Simulation summary

Formula; Space group; System; Method; Result
CoNi3Se2S2; No. 111; 2 + 2 superlattice; GGA-PBEsol; "near-Fermi-level density of states (DOS, window half-width ≈ 0.4 eV) 0.835 states/eV per atom; degree of spin polarisation around EF 8.45 %; largest single-site spin moment (m_max) 0.970 μB; MCA energy (positive for easy-axis anisotropy) -0.014 meV/atom; magnetocrystalline anisotropy constant K (K > 0 for an easy axis) -0.138 MJ/m³; mL (most magnetic element) 0.020 μB"
B1 vanadium carbide; -; -; WC; near-Fermi-level density of states (DOS, window half-width ≈ 0.4 eV) 0.564 states/eV per atom
Cu3Ru3Ir2; No. 164; 2 + 2 superlattice; r²SCAN; near-Fermi-level density of states (DOS, window half-width ≈ 0.4 eV) 0.801 states/eV per atom
La2CoPdGe4Si2; P4mm; 1 + 1 superlattice; MS-PBEl; near-Fermi-level density of states (DOS, window half-width ≈ 0.4 eV) 0.338 states/eV per atom
TiPdAu; No. 65; 1 + 1 superlattice; vdW-DF-cx; near-Fermi-level density of states (DOS, window half-width ≈ 0.4 eV) 0.548 states/eV per atom
Ti4CO2N; No. 123; 1 + 1 superlattice; GGA-PBEsol; near-Fermi-level density of states (DOS, window half-width ≈ 0.4 eV) 0.497 states/eV per atom
ordered CoVSe1.5S1.5; No. 6; 1 + 1 superlattice; LAK; near-Fermi-level density of states (DOS, window half-width ≈ 0.4 eV) 0.474 states/eV per atom
ordered Mo0.5W0.5Cr5; No. 47; 1 + 1 superlattice; BEEF-vdW; near-Fermi-level density of states (DOS, window half-width ≈ 0.4 eV) 0.791 states/eV per atom
Ti2W2Co2CuAg; No. 6; 2 + 2 superlattice; GGA-PBEsol; near-Fermi-level density of states (DOS, window half-width ≈ 0.4 eV) 0.826 states/eV per atom
MoPdPt; No. 65; 1 + 1 superlattice; HSE03; near-Fermi-level density of states (DOS, window half-width ≈ 0.4 eV) 0.608 states/eV per atom
rocksalt cadmium selenide; -; -; GGA-PBEsol; near-Fermi-level density of states (DOS, window half-width ≈ 0.4 eV) 0.331 states/eV per atom
FeCo3Ga2; Cmmm; -; WC; "near-Fermi-level density of states (DOS, window half-width ≈ 0.4 eV) 0.585 states/eV per atom; degree of spin polarisation around EF -1.81 %; largest single-site spin moment (m_max) 2.841 μB"